zirconium tantalum tungsten silicide ZrTaW₂Si₂ (space group Fmm2) / PBEsol / min. optical phonon freq. at Γ (imag. as negative) 93.90 cm⁻¹
GeSn₂ (space group P3m1), +1.5% [0001] uniaxial strain / r2SCAN / min. optical phonon freq. at Γ (imag. as negative) 27.08 cm⁻¹